Calculated properties

We ran PBEsol on B2 VFe (-0.5% biaxial strain in the (001) plane) and found that its density of states N(E) averaged over approximately E<sub>F</sub> ± 0.2 eV is 1.337 states/eV per atom, its average band velocity magnitude at E<sub>F</sub> is 2.802 10⁵ m/s, its DOS spin polarization near E<sub>F</sub> is 62.22 %, its maximum local spin moment is 0.912 μ_B, its strain-induced change in total energy is 0.339 meV/atom and its mean in-plane stress (negative in compression) is -0.959 GPa. Measurements on unstrained VFe (Pm-3m) find an ordered moment of 0.9 μB (for Fe, ordered alloy, sublattice average, slight atomic disorder, neutron diffraction).
We ran PBE on CdB<sub>2</sub>CGe (Ima2, no. 46) (at 9 GPa) and found that its density of states N(E) averaged over approximately E<sub>F</sub> ± 0.2 eV is 0.195 states/eV per atom.
When NbSn<sub>2</sub>S<sub>6</sub> (P-3m1, no. 164) (at 3 GPa) is calculated with vdW-DF-cx, the density of states N(E) averaged over approximately E<sub>F</sub> ± 0.2 eV is 0.259 states/eV per atom.
We ran PBE+D3(BJ) on WPCl (P-6m2, no. 187) (on the lattice of WPBr) and found that its density of states N(E) averaged over approximately E<sub>F</sub> ± 0.2 eV is 0.897 states/eV per atom.
We ran PBE on Fe<sub>2</sub>PtNi (I4/mmm, no. 139) and found that its density of states N(E) averaged over approximately E<sub>F</sub> ± 0.2 eV is 0.634 states/eV per atom, its average band velocity magnitude at E<sub>F</sub> is 4.469 10⁵ m/s, its DOS spin polarization near E<sub>F</sub> is -50.43 % and its maximum local spin moment is 2.970 μ_B.
We ran GFN1-xTB (tight binding) on NbWS<sub>3</sub>Se (P3m1, no. 156) and found that its density of states N(E) averaged over approximately E<sub>F</sub> ± 0.2 eV is 0.772 states/eV per atom, its elastic stiffness coefficient c<sub>11</sub> is 152.0 GPa, its elastic stiffness coefficient c<sub>12</sub> is 34.52 GPa, its elastic stiffness coefficient c<sub>13</sub> is 13.98 GPa, its elastic stiffness coefficient c<sub>33</sub> is 108.2 GPa and its elastic stiffness coefficient c<sub>44</sub> is -0.87 GPa.
When TaN (P6<sub>3</sub>/mmc, no. 194) is calculated with PBEsol, the density of states N(E) averaged over approximately E<sub>F</sub> ± 0.2 eV is 0.218 states/eV per atom, the G<sub>Hill</sub> is 229.8 GPa, the Hill Young's modulus E<sub>H</sub> is 567.7 GPa, the elastic stiffness coefficient c<sub>11</sub> is 601.2 GPa, the elastic stiffness coefficient c<sub>12</sub> is 254.9 GPa and the elastic stiffness coefficient c<sub>13</sub> is 172.8 GPa. In experiments on TaN (hexagonal), the Young's modulus is 590 GPa.
We ran PBEsol on TiVSi4 (F222) (+2% biaxial strain in the (100) plane) and found that its density of states N(E) averaged over approximately E<sub>F</sub> ± 0.2 eV is 0.367 states/eV per atom, its strain-induced change in total energy is 13.07 meV/atom and its mean in-plane stress (negative in compression) is 7.511 GPa.